{"compound": "Hf₆VSb₂", "space_group": "P31m, trigonal", "system": "neutral carbon at an interstitial site (Cᵢ), 27-atom cell", "method": "HSE", "average DOS within approximately ±0.4 eV of the Fermi level [states/eV per atom]": 0.524}
{"compound": "In₂PAs", "space_group": "Pmm2, orthorhombic", "system": "neutral missing indium atom (VIn) (site 3 of 5), 32-atom cell", "method": "HSE", "remark": "doubtful: the moment doesn't fit the electron count, so bands are partly filled on this k-mesh", "theoretical E_LUMO − E_HOMO [eV]": 0.000, "total spin magnetic moment of the cell [μ_B]": 1.5, "maximum site-projected spin moment [μ_B]": 0.332}